Simulation summary

r2SCAN meta-GGA gives cubic CoMnTiSi in F-43m a k²_max (thickness-shear mode) of 0.7 %, a thin-film piezo coefficient e31f (max.) of 0.77 C/m² and a maximum thin-film energy harvesting figure of merit of 1.3 GPa.

r²SCAN+rVV10 and r²SCAN predicts that orthorhombic MgBa2AsP in Cmc21 has a k²_max (thickness-shear mode) of 4.7 %, a thin-film piezo coefficient e31f (max.) of 0.51 C/m² and a maximum thin-film energy harvesting figure of merit of 1.9 GPa.

r²SCAN+U and HSE06 predicts that tetragonal Mo2LaSrO8 in I-4 has a k²_max (thickness-shear mode) of 1.2 %, a thin-film piezo coefficient e31f (max.) of 0.38 C/m² and a maximum thin-film energy harvesting figure of merit of 1.3 GPa.

r²SCAN+U and HSE06 predicts that monoclinic CrMgP2O7 in C2 has a k²_max (thickness-shear mode) of 9.4 %, a thin-film piezo coefficient e31f (max.) of 1.52 C/m² and a maximum thin-film energy harvesting figure of merit of 12.3 GPa.

r2SCAN meta-GGA gives RhSi2O(PO4)3 in P321 a k²_max (thickness-shear mode) of 0.0 %, a thin-film piezo coefficient e31f (max.) of 0.04 C/m² and a maximum thin-film energy harvesting figure of merit of 0.04 GPa.

r2SCAN meta-GGA predicts that triclinic Zr3Lu4O12 in P1 has a k²_max (thickness-shear mode) of 0.6 %, a thin-film piezo coefficient e31f (max.) of 0.41 C/m² and a maximum thin-film energy harvesting figure of merit of 0.8 GPa.

r2SCAN meta-GGA predicts that tetragonal ordered Ba0.75Sr2.25AlO4F in P422 has a k²_max (thickness-shear mode) of 0.0 %, a thin-film piezo coefficient e31f (max.) of 0.06 C/m² and a maximum thin-film energy harvesting figure of merit of 0.03 GPa.

r2SCAN meta-GGA predicts that ZnGaPS in R3m has a k²_max (thickness-shear mode) of 0.0 %, a thin-film piezo coefficient e31f (max.) of 0.04 C/m² and a maximum thin-film energy harvesting figure of merit of 0 GPa.

r²SCAN+rVV10 and r²SCAN predicts that monoclinic Zn2HgTe3 in Cc has a k²_max (thickness-shear mode) of 0.1 %, a thin-film piezo coefficient e31f (max.) of 0.05 C/m² and a maximum thin-film energy harvesting figure of merit of 0 GPa.

r2SCAN meta-GGA gives monoclinic ZnLi2GeS4 in Pc a k²_max (thickness-shear mode) of 2.0 %, a thin-film piezo coefficient e31f (max.) of 0.26 C/m² and a maximum thin-film energy harvesting figure of merit of 0.99 GPa.

r2SCAN meta-GGA gives tetragonal GaCuGeS4 in I-4 a k²_max (thickness-shear mode) of 0.4 %, a thin-film piezo coefficient e31f (max.) of 0.13 C/m² and a maximum thin-film energy harvesting figure of merit of 0.2 GPa.

r²SCAN+rVV10 and PBEsol+U predicts that tetragonal InMn2AgTe4 in I-42m has a k²_max (thickness-shear mode) of 0.2 %, a thin-film piezo coefficient e31f (max.) of 0.07 C/m² and a maximum thin-film energy harvesting figure of merit of 0.05 GPa.